| compound | symmetry | system | method | remark | core-level Ga 2p binding-energy shift (relative to the perfect crystal) [eV] | initial-state part of the Ga 2p shift (relative to the perfect crystal) [eV] | final-state (screening) part of the Ga 2p shift (relative to the perfect crystal) [eV] |
|---|---|---|---|---|---|---|---|
| monoclinic ZnGaInO<sub>4</sub> | #10 | point defect P<sub>O</sub>, Ga and Zn ordered in rows, charge +1, on the O site with 2 Ga at 1.90 Å and 2 Zn at 1.99 to 2.34 Å, atom: Ga with 4 O at 1.87 to 2.31 Å and 1 P at 2.28 Å, 2.3 Å from the defect | r²SCAN ΔSCF | such values missed their lab check, which had only other elements | -0.08 | 0.28 | -0.36 |